First-principles data

AM05, Reuss's bound, as under hydrostatic pressure gives CuCrO2 (R-3m) a K_0 of 124 GPa. Experiment gives it a bulk modulus of 156 GPa (delafossite, rhombohedral, powder, high-pressure XRD).